Within DFT (r2SCAN), tetragonal Ag6P2Sr (space group P4/mmm, no. 123) is found to have an ε″ (interband, 0.5 eV) of 63, an ε″ (interband, 0.75 eV) of 37, an ε″ (interband, 1 eV) of 32, an ε″ (interband, 1.25 eV) of 23, an ε″ (interband, 1.5 eV) of 12 and an ε″ (interband, 2 eV) of 11. Within DFT (r2SCAN), hexagonal Au3Ta (space group P-6m2, no. 187) is found to have an ε″ (interband, 3 eV) of 8.7 and an ε″ (interband, 5 eV) of 7.7.